Computed values

Within r2SCAN+D3(BJ), W3MoS4Se2Te2 (P3m1) is found to have a lattice constant a of 3.283 Å and a lattice constant c of 26.02 Å. Within r2SCAN, Pb5CdSe6 (C2/m) is found to have a lattice constant a of 7.485 Å, a lattice constant b of 12.91 Å, a lattice constant c of 7.492 Å, a density of 7.900 g/cm³, a mean distance to the nearest neighbour of 2.958 Å and a β of the conventional cell of 109.6 °. Co6HfSi4 (P-6m2) was studied in r2SCAN, where its lattice constant a equals 6.464 Å, its lattice constant c equals 3.517 Å, its density equals 8.409 g/cm³, its mean distance to the nearest neighbour equals 2.289 Å and its mean distance from Hf to its 12 nearest neighbours equals 2.842 Å. Within r2SCAN, a Sb-on-Bi substitution in platinum dibismuthide (P-3m1) (Sb doping level: 8.33%) is found to have a lattice constant a of 4.100 Å, a lattice constant c of 5.576 Å, a mean distance from the doped site to its 3 nearest neighbours of 2.662 Å and a change in volume per atom of -1.503 %. Within PBEsol, Co substituting for Ru in RuIr6Ga (P4/mmm) (1 in 4) is found to have a lattice constant a of 3.810 Å, a lattice constant c of 7.654 Å, a mean distance from the doped site to its 12 nearest neighbours of 2.668 Å and a change in volume per atom of -0.504 %. Cu2HgO4 (I4_1/a) was studied in r2SCAN, where its lattice constant a equals 5.762 Å and its lattice constant c equals 9.349 Å. Within r2SCAN, a Cd-on-Nb substitution in D022 niobium trialuminide (I4/mmm) (Cd doping level: 11.1%) is found to have a lattice constant a of 3.871 Å, a lattice constant c of 8.533 Å, a mean distance from the doped site to its 12 nearest neighbours of 2.881 Å and a change in volume per atom of 1.414 %. An As-on-Te substitution (next to 4 Ge and 2 Sn) in Sn3Ge3Se4Te2 (Cm) (1 out of 6) was studied in r2SCAN, where its lattice constant a equals 18.29 Å, its lattice constant b equals 4.093 Å, its lattice constant c equals 8.795 Å, its mean distance from the doped site to its 6 nearest neighbours equals 2.877 Å and its change in volume per atom equals -2.127 %. Within PBEsol, Pb6SnS3Se4 (P1) is found to have a lattice constant a of 4.238 Å, a lattice constant b of 9.481 Å and a lattice constant c of 10.38 Å. A Eu-on-K substitution in KTlCl2 (R3m) (1 out of 7) was studied in PBEsol, where its lattice constant a equals 4.355 Å, its lattice constant c equals 22.96 Å, its mean distance from the doped site to its 6 nearest neighbours equals 2.830 Å and its change in volume per atom equals 0.963 %. Within HSE06, BaMgS2 (Pnma) is found to have a lattice constant a of 7.255 Å, a lattice constant b of 4.128 Å, a lattice constant c of 14.04 Å, a density of 3.566 g/cm³, a mean distance to the nearest neighbour of 2.626 Å and a shortest distance between two atoms of 2.420 Å. A (010)-oriented film of Mg5CdS6 (roughly 11 Å in thickness, corresponding to a {110} face of the cubic parent) was studied in PBEsol, where its lattice constant a equals 6.400 Å, its lattice constant b equals 6.401 Å, its mean distance to the nearest neighbour equals 2.501 Å and its height between the outermost atoms equals 9.462 Å.